DFT results

| Crystal | Symmetry | Method | Formation energy [eV/atom] |
|---|---|---|---|
| Li$_{2}$GeSe$_{3}$ | Cmc2$_{1}$, no. 36 | r²SCAN | -0.88 |
| zirconium niobium germanide (ZrNbGe) | I4/mmm, no. 139 | r²SCAN | -0.78 |
| thorium gallium boride (ThGa$_{2}$B$_{2}$) | I4/mmm, no. 139 | r²SCAN | -0.04 |
| Sn$_{3}$SeS$_{2}$ | P3, no. 143 | r²SCAN | -0.43 |